DFT results

At the LDA level, CaH$_{6}$IrLi in F$\bar{4}$3m, no. 216 shows a C44 of 30.85 GPa, a VRH Poisson's ratio of 0.252, a polycrystalline longitudinal sound velocity of 4.362 km s⁻¹, a polycrystalline transverse sound velocity of 2.513 km s⁻¹ and a Debye temperature from elastic constants of 400.7 K. At the PET-MAD-S 1.6 (machine-learned potential) level, F$_{6}$KPdRb$_{2}$ in I4/m, no. 87 shows a C44 of 10.22 GPa, a VRH Poisson's ratio of 0.330, a polycrystalline longitudinal sound velocity of 3.818 km s⁻¹, a polycrystalline transverse sound velocity of 1.924 km s⁻¹ and a Debye temperature from elastic constants of 245.8 K. According to PET-MAD-S 1.6 (machine-learned potential), Ag$_{2}$In$_{2}$MgSr in P$\bar{3}$m1, no. 164 has a C44 of 12.36 GPa, a VRH Poisson's ratio of 0.325, a polycrystalline longitudinal sound velocity of 3.383 km s⁻¹, a polycrystalline transverse sound velocity of 1.724 km s⁻¹ and a Debye temperature from elastic constants of 197.8 K. At the PET-OMat-S (machine-learned potential) level, PtCoNi2Si2 in P4mm shows a C44 of 62.38 GPa, a VRH Poisson's ratio of 0.345, a polycrystalline longitudinal sound velocity of 5.491 km s⁻¹, a polycrystalline transverse sound velocity of 2.671 km s⁻¹ and a Debye temperature from elastic constants of 388.6 K. According to r2SCAN, IrRuSc$_{2}$ in Fm$\bar{3}$m, no. 225 has a C44 of 70.73 GPa, a VRH Poisson's ratio of 0.296, a polycrystalline longitudinal sound velocity of 5.322 km s⁻¹, a polycrystalline transverse sound velocity of 2.864 km s⁻¹ and a Debye temperature from elastic constants of 374.2 K. According to PBEsol, CsZnInCl6 in P312 has a C44 of 6.47 GPa, a VRH Poisson's ratio of 0.325, a polycrystalline longitudinal sound velocity of 3.014 km s⁻¹, a polycrystalline transverse sound velocity of 1.534 km s⁻¹ and a Debye temperature from elastic constants of 162.8 K. According to PBEsol, ordered In$_{0.8}$Al$_{0.2}$As$_{0.8}$Sb$_{0.2}$ in R3m, no. 160 has a C44 of 23.49 GPa, a VRH Poisson's ratio of 0.291, a H$_{V}$ (empirical estimate) of 4.031 GPa, a polycrystalline longitudinal sound velocity of 4.130 km s⁻¹, a polycrystalline transverse sound velocity of 2.241 km s⁻¹ and a Debye temperature from elastic constants of 244.1 K. At the PBEsol level, Ti2MoRu in Fm-3m shows a C44 of 58.56 GPa, a VRH Poisson's ratio of 0.343, a polycrystalline longitudinal sound velocity of 6.102 km s⁻¹, a polycrystalline transverse sound velocity of 2.987 km s⁻¹ and a Debye temperature from elastic constants of 408.3 K. According to PET-OMat-S (machine-learned potential), P$_{4}$TaVW$_{2}$ in P$\bar{6}$m2, no. 187 has a C44 of 184.2 GPa, a VRH Poisson's ratio of 0.228, a polycrystalline longitudinal sound velocity of 6.095 km s⁻¹, a polycrystalline transverse sound velocity of 3.620 km s⁻¹ and a Debye temperature from elastic constants of 488.3 K. At the r2SCAN level, In5As4Sb in I-4m2 shows a C44 of 35.32 GPa, a VRH Poisson's ratio of 0.287, a H$_{V}$ (empirical estimate) of 4.063 GPa, a polycrystalline longitudinal sound velocity of 4.028 km s⁻¹, a polycrystalline transverse sound velocity of 2.203 km s⁻¹ and a Debye temperature from elastic constants of 235.8 K. According to PET-OMat-S (machine-learned potential), AsO$_{6}$PbV in P312, no. 149 has a C44 of 40.75 GPa, a VRH Poisson's ratio of 0.303, a polycrystalline longitudinal sound velocity of 5.374 km s⁻¹, a polycrystalline transverse sound velocity of 2.857 km s⁻¹ and a Debye temperature from elastic constants of 400.9 K. According to GFN1-xTB (tight binding), As$_{5}$BGa$_{4}$ in I$\bar{4}$m2, no. 119 has a C44 of 40.85 GPa, a VRH Poisson's ratio of 0.289, a H$_{V}$ (empirical estimate) of 5.183 GPa, a polycrystalline longitudinal sound velocity of 4.763 km s⁻¹, a polycrystalline transverse sound velocity of 2.593 km s⁻¹ and a Debye temperature from elastic constants of 309.1 K. According to MACE-MPA-0+D3(BJ) (machine-learned potential), Cd4HgSe5 in R3m has a C44 of 9.39 GPa, a VRH Poisson's ratio of 0.386, a polycrystalline longitudinal sound velocity of 3.117 km s⁻¹, a polycrystalline transverse sound velocity of 1.345 km s⁻¹ and a Debye temperature from elastic constants of 147.1 K. According to MACE-MPA-0 (machine-learned potential), BeInAlS4 in I-4 has a C44 of 37.57 GPa, a highest phonon frequency at q = 0 for the cell used in the calculation of 504.1 cm-1, a VRH Poisson's ratio of 0.285, a polycrystalline longitudinal sound velocity of 5.298 km s⁻¹, a polycrystalline transverse sound velocity of 2.907 km s⁻¹ and a Debye temperature from elastic constants of 347.1 K. According to SevenNet-0+D3(BJ) (machine-learned potential), AgCs$_{3}$Rb$_{2}$Sb$_{2}$ in R$\bar{3}$m, no. 166 has a C44 of 5.38 GPa, a VRH Poisson's ratio of 0.302, a polycrystalline longitudinal sound velocity of 2.334 km s⁻¹, a polycrystalline transverse sound velocity of 1.243 km s⁻¹ and a Debye temperature from elastic constants of 118.0 K. According to PET-OMAD-S (machine-learned potential), CdGa$_{4}$Sb$_{4}$Te in R3m, no. 160 has a C44 of 20.63 GPa, a VRH Poisson's ratio of 0.283, a polycrystalline longitudinal sound velocity of 3.693 km s⁻¹, a polycrystalline transverse sound velocity of 2.031 km s⁻¹ and a Debye temperature from elastic constants of 217.9 K. At the PET-OMAD-S (machine-learned potential) level, ordered CuSn$_{0.5}$Ge$_{0.5}$P$_{2}$ in I$\bar{4}$, no. 82 shows a C44 of 28.86 GPa, a VRH Poisson's ratio of 0.389, a polycrystalline longitudinal sound velocity of 4.863 km s⁻¹, a polycrystalline transverse sound velocity of 2.072 km s⁻¹ and a Debye temperature from elastic constants of 259.1 K. According to PET-MAD-S 1.6 (machine-learned potential), Al$_{2}$As$_{2}$GaP in I$\bar{4}$m2, no. 119 has a C44 of 55.02 GPa, a VRH Poisson's ratio of 0.247, a H$_{V}$ (empirical estimate) of 6.367 GPa, a polycrystalline longitudinal sound velocity of 5.739 km s⁻¹, a polycrystalline transverse sound velocity of 3.324 km s⁻¹ and a Debye temperature from elastic constants of 391.5 K. According to PBEsol, Pd$_{2}$Ta in I4/mmm, no. 139 has a C44 of 92.95 GPa, an unscreened plasma energy averaged over polarisation directions of 4.222 eV, a ħω_p,ab of 4.260 eV, an ω$_{p}$ ∥ c of 4.146 eV, a ρ × λ (directional average) of 13.94 10⁻¹⁶ Ω m² and a basal-plane ρλ of 13.95 10⁻¹⁶ Ω m². According to MACE-MPA-0 (machine-learned potential), BaLaZn4 in P6/mmm has a C44 of 18.30 GPa, a VRH Poisson's ratio of 0.279, a polycrystalline longitudinal sound velocity of 3.349 km s⁻¹, a polycrystalline transverse sound velocity of 1.854 km s⁻¹ and a Debye temperature from elastic constants of 206.8 K. At the PBEsol level, HgCd3S2Te2 in P3m1 shows a C44 of 11.62 GPa, a VRH Poisson's ratio of 0.366, a polycrystalline longitudinal sound velocity of 3.323 km s⁻¹, a polycrystalline transverse sound velocity of 1.526 km s⁻¹ and a Debye temperature from elastic constants of 166.0 K. According to PET-OMat-S (machine-learned potential), LaCoCu2 in R3m has a C44 of 11.82 GPa and a VRH Poisson's ratio of 0.350. At the MACE-MPA-0 (machine-learned potential) level, VZnZr$_{2}$ in P4/mmm, no. 123 shows a C44 of 38.65 GPa and a VRH Poisson's ratio of 0.326. At the PBEsol level, As$_{2}$In$_{7}$P$_{4}$Sb in R3m, no. 160 shows a C44 of 23.92 GPa, a VRH Poisson's ratio of 0.300, a H$_{V}$ (empirical estimate) of 4.064 GPa, a polycrystalline longitudinal sound velocity of 4.264 km s⁻¹, a polycrystalline transverse sound velocity of 2.278 km s⁻¹ and a Debye temperature from elastic constants of 251.2 K.